First-principles data

At the r2SCAN level, Cs2FeCuH6 (space group P-3m1) shows a density of 4.11 g/cm³.

At the r²SCAN+rVV10 level, ordered Cs0.5Rb2Na0.5Bi (space group P-6m2) shows a nearest neighbours (Cs–Bi) of 3.63 Å, a nearest neighbours (Na–Bi) of 3.63 Å and a nearest neighbours (Rb–Rb) of 3.74 Å.

At the r2SCAN level, Li4Nd3Ge4 (space group Immm) shows a states at the Fermi level per eV per atom of its element (Nd 5d) of 0.37, a states at the Fermi level per eV per atom of its element (Ge 4s) of 0.008 and a states at the Fermi level per eV per atom of its element (Ge 4p) of 0.33.

According to r2SCAN, YMg4Pd2 (space group P4_2/mnm) has a field gradient Vzz (Pd) of -4.20 ×10²¹ V/m², a field gradient's asymmetry (Pd) of 0.19, a quadrupole coupling size (Pd) of 67.0 MHz and a highest NQR line (Pd) of 20.0 MHz.